rhombohedral RbNdSe2 (space group R-3m) | r2SCAN+rVV10 | highest lattice vibrational frequency: 199 cm^-1 | frequency of the uppermost LO branch as q → 0: 199 cm^-1 | average phonon frequency ⟨ω⟩: 110 cm^-1 | Debye temperature θD from the average phonon frequency: 211 K | largest phonon band gap: 0 cm^-1 | ZPVE: 20.4 meV/atom
rhombohedral Y3AlO6 (space group R-3) | r2SCAN | highest lattice vibrational frequency: 678 cm^-1 | frequency of the uppermost LO branch as q → 0: 678 cm^-1 | average phonon frequency ⟨ω⟩: 354 cm^-1 | Debye temperature θD from the average phonon frequency: 679 K | largest phonon band gap: 0 cm^-1 | ZPVE: 65.9 meV/atom
triclinic MgSe2O7 (space group P-1) | r2SCAN | highest lattice vibrational frequency: 1025 cm^-1 | frequency of the uppermost LO branch as q → 0: 1024 cm^-1 | average phonon frequency ⟨ω⟩: 416 cm^-1 | Debye temperature θD from the average phonon frequency: 797 K | largest phonon band gap: 184 cm^-1 | ZPVE: 77.3 meV/atom
orthorhombic CuMnAsS4 (space group Imma) | r2SCAN | highest lattice vibrational frequency: 361 cm^-1 | average phonon frequency ⟨ω⟩: 198 cm^-1 | Debye temperature θD from the average phonon frequency: 379 K | largest phonon band gap: 0 cm^-1 | ZPVE: 36.8 meV/atom | cv at 298 K: 0.498 J g⁻¹ K⁻¹